optB86b-vdW on r²SCAN geometries run on IrSi (space group Pnma, No. 62), Y_Ir (remark: not checked against measurements) finished: heat of solution of yttrium (references: bulk Y and bulk Ir) = 0.76 eV
DFT-r2SCAN run on Zn_i in amorphous GeO2, charge +2, Fermi level at mid-gap, mean over cells' lowest sites (remark: not checked against measurements; a learned potential made the glass) finished: dissolution energy relative to bulk Zn = -0.78 eV, incorporation energy relative to an isolated Zn atom = -2.25 eV